Zn2HfO4 [I41/amd], N substituting for O, 1 in 16 by PBEsol => unit-cell edge length a 6.110 Å, unit-cell edge length c 8.677 Å, average distance from the impurity site to the 4 nearest atoms 2.042 Å, relative change in volume per atom 0.132 %
GeSb2STe3 [R3m], substitutional iodine impurity at the sulfur site (I_S), 1 of 4 replaced by rev-vdW-DF2 => unit-cell edge length a 4.251 Å, unit-cell edge length c 40.10 Å, average distance from the impurity site to the 6 nearest atoms 3.158 Å, relative change in volume per atom 3.604 %